First-principles data

reduced-density amorphous InGaZnO$_4$ (ρ = 4.75 g cm⁻³), O atom (bonded to 2 Ga and 1 Zn; 3.78 Å from the defect) at an O vacancy holding two H (charge +2; as one H on metal and a hydroxyl; the missing O was bonded to 1 In and 3 Zn; nearest metals Zn at 1.9 Å, In at 1.9 Å, Zn at 2.0 Å, Zn at 3.1 Å and Zn at 3.2 Å) / r2SCAN (remark: not checked against measurements; a learned potential made the glass; without the cell's charged background, about 0.2 eV higher per unit of positive charge; with the core hole its sign may differ) / O 1s binding energy shift in the initial-state approximation, relative to the O mean in the pristine film 0.47 eV / ΔE$_B$(O 1s, initial state) with respect to the same site in the defect-free cell 0.15 eV